Computed values

Q: What does RPBE-D3(0) on r2SCAN+rVV10 geometries give for a single O2 molecule on ideal (defect-free) free-standing 2D InSe monolayer (remark: r2SCAN+rVV10 missed its lab check on the few such cases measured; the gas bonds to the opening on its way, and may stay there; the molecule can also react with the sheet; partly strain, at r2SCAN+rVV10's lattice constant)?
A: The energy relative to the free gas (at the transition state for passing through) is 3.09 eV and the barrier to pass through the sheet from its physisorption well is 3.16 eV.

Q: What does LAK on r2SCAN geometries give for a Ga atom (bonded to 4 O; 3.48 Å from the defect) at interstitial H (charge -1; as H on metal; nearest metals Ga at 1.5 Å, Ga at 2.6 Å, Ga at 2.8 Å, Ga at 3.4 Å and Zn at 3.4 Å) in amorphous In-Ga-Zn oxide (In:Ga:Zn = 1:2:1) (remark: such values missed their lab check; a learned potential made the glass; usually not the lowest form at this charge; includes a lasting rearrangement of the glass)?
A: The quadrupole coupling C_Q of ⁷¹Ga is 11.9 MHz.

Task: estimate the r²SCAN result for an O atom (bonded to 4 Zn at 1.95 to 2.08 Å) (the higher in coupling of 2 such) in a-Ga-Zn-O (cation ratio Ga:Zn = 1:5) (quenched, defect-free, sample ID 4) (remark: such values missed their lab check; a learned potential made the glass).
Answer: quadrupole coupling C_Q of ¹⁷O 2.22 MHz and field-gradient asymmetry η 0.86

Q: What does HSE06 give for the complex formed by a Ga dopant on a Si site and H at an interstitial site in 4H-silicon carbide (P63mc) (4H polytype, charge -1, spin 1/2, on the quasi-cubic site of Si, about Cs symmetry, nucleus: Si with 4 C at 1.87 to 1.91 Å and 1 H at 1.95 Å, 1.95 Å from the atom with the most spin, mean of 2 alike) (remark: this charge is never the stable one; the isotropic part lacks core polarization)?
A: The principal ²⁹Si hyperfine value (smallest in size) is -28.6 MHz, the principal ²⁹Si hyperfine value (middle in size) is -30.2 MHz and the principal ²⁹Si hyperfine value (largest in size) is -30.6 MHz.